When Li3PdGa3Sn2 [P-62m] is calculated with AM05 (remark: doubtful: it includes the strain energy of another functional's geometry), the enthalpy of formation is -0.39 eV per atom.